DFT results

Task: estimate the HSE06 ΔSCF on r2SCAN geometries result for an In atom (neighbours O at 2.03, 2.10 and 2.14 Å; H at 1.74 Å; nearest metal Zn at 3.25 Å; 1.74 Å from the defect) at an O vacancy holding one H (charge -1; as H on metal; the missing O was bonded to 3 In; nearest metals In at 1.8 Å, In at 2.1 Å, In at 2.7 Å, In at 3.5 Å and In at 3.6 Å) in amorphous In-Zn-O with In:Zn = 2:1 (remark: not checked against measurements; a learned potential made the glass; it may ionize in a larger cell; metals trap two of the electrons, and in HSE06 such forms are almost never as stable as charge +1; without the cell's charged background, about 0.2 eV higher per unit of positive charge).
Answer: In 3d binding energy relative to the average for indium in the defect-free film -0.13 eV

Task: estimate the LAK ΔSCF on r2SCAN geometries result for an In atom (with a share of the trapped electrons; neighbours O at 2.13, 2.14, 2.17 and 2.19 Å; nearest metal In at 2.72 Å; 1.77 Å from the defect) at an O vacancy (charge 0; the missing O was bonded to 3 In; nearest metals In at 1.8 Å, In at 2.0 Å, In at 2.5 Å, Zn at 3.4 Å and Ga at 3.5 Å) in a-In–Ga–Zn–O with cation ratio In:Ga:Zn = 2:3:1 (remark: not checked against measurements; a learned potential made the glass).
Answer: In 3d binding energy relative to the average for indium in the defect-free film -0.17 eV

Q: What does HSE06 ΔSCF on r2SCAN geometries give for an In atom (neighbours O at 2.04, 2.06, 2.09, 2.17 and 2.54 Å; nearest metal Ga at 3.10 Å; 2.18 Å from the defect) at an O vacancy (charge +2; the missing O was bonded to 4 In; nearest metals In at 2.1 Å, In at 2.2 Å, In at 2.4 Å, In at 2.7 Å and In at 3.2 Å) in amorphous In-Ga-O with In:Ga = 2:1 (remark: not checked against measurements; a learned potential made the glass; without the cell's charged background, about 0.2 eV higher per unit of positive charge)?
A: The In 3d binding energy relative to the average for indium in the defect-free film is 0.39 eV.

Q: What does HSE06 ΔSCF on r2SCAN geometries give for an In atom (neighbours O at 2.02, 2.08, 2.23 and 2.24 Å; H at 1.79 Å; nearest metal Ga at 2.89 Å; 1.79 Å from the defect) at an O vacancy holding two H (charge +2; as one H on metal and a hydroxyl; the missing O was bonded to 3 In and 1 Ga; nearest metals In at 2.0 Å, In at 2.2 Å, Ga at 2.4 Å, In at 2.8 Å and In at 3.8 Å) in amorphous In-Ga-O with In:Ga = 1:1 (remark: not checked against measurements; a learned potential made the glass; without the cell's charged background, about 0.2 eV higher per unit of positive charge)?
A: The In 3d binding energy relative to the average for indium in the defect-free film is 0.27 eV.